SCAN predicts that MnCdO2 (P4/mmm) (remark: not the ground state) has a magnetic moment of 1.2 μB per atom.

PBEsol predicts that Mg2ZnO3 (P-3m1) ([0001] axis strained uniaxially by -1.6%) has an electron effective mass of 0.31 electron masses.

r2SCAN predicts that In3Al3P5As (Pmm2) (remark: doubtful: it includes the strain energy of another functional's geometry) has a formation energy of -0.5 eV per atom.

optB88-vdW predicts that dhcp Pd has a density of states within about 0.2 eV of the Fermi level of 2.259 states/eV per atom and a mean Fermi velocity of 2.248 10⁵ m/s.

PET-OMAD-S (machine-learned potential) predicts that ScAlIn2N4 (P2/m) ((001) plane strained biaxially by -1%) has an energy relative to the unstrained cell of 3.054 meV/atom and a mean in-plane stress, positive in tension of -4.405 GPa.

PET-OMAD-S (machine-learned potential) predicts that BaSrHf2O6 (Imm2) (at 10 GPa) has a volume of 13 Å³ per atom.

MACE-MPA-0 (machine-learned potential) predicts that Na2TaNbO6 (Amm2) ([010] axis strained uniaxially by +0.8%) has an energy relative to the unstrained cell of 0.456 meV/atom and a uniaxial stress, positive in tension of 1.415 GPa.

rigid-ion Morse (force field) gives MgZn3O4 (Cm) a volume of 12 Å³ per atom.

PBE gives alpha-Co ((0001) plane strained biaxially by -3%) a lowest optical phonon at the zone centre (negative if imaginary) of 148.0 cm⁻¹.

PBE gives Pt4GeSi3 (Pm) (remark: doubtful: it includes the strain energy of another functional's geometry) a formation energy of -0.6 eV per atom.

r2SCAN gives Mo3Ni (Pm-3m) a formation energy of 0.1 eV per atom.

PBEsol gives Fe7Ni (Cmmm) a density of states within about 0.2 eV of the Fermi level of 1.146 states/eV per atom, a spin polarisation near the Fermi level of -14.25 % and a largest spin moment on one atom of 2.469 μB.